rhombohedral NpNCl (R-3m)
functional: r²SCAN+rVV10
onset of opposite-spin states below the top of the valence band: 1.22 eV
opposite-spin conduction band edge above the CBM: 0.57 eV

tetragonal Cu2CeLaO2S2 (P4mm)
functional: r2SCAN
onset of opposite-spin states below the top of the valence band: 1.27 eV
opposite-spin conduction band edge above the CBM: 0.32 eV

Tl2CrNp2S6 (C2/m)
functional: r²SCAN+rVV10
onset of opposite-spin states below the top of the valence band: 1.04 eV
opposite-spin conduction band edge above the CBM: 0.81 eV

triclinic Co3Rb6Cl14 (P1)
functional: r²SCAN+U+rVV10
onset of opposite-spin states below the top of the valence band: 0.29 eV
opposite-spin conduction band edge above the CBM: 3.43 eV

monoclinic U3Ag2S8 (C2/m)
functional: r²SCAN+rVV10
onset of opposite-spin states below the top of the valence band: 0.41 eV
opposite-spin conduction band edge above the CBM: 0.22 eV

tetragonal TiFeSr2O6 (P4/mmm)
functional: r²SCAN+U
onset of opposite-spin states below the top of the valence band: 0.21 eV
opposite-spin conduction band edge above the CBM: 0.75 eV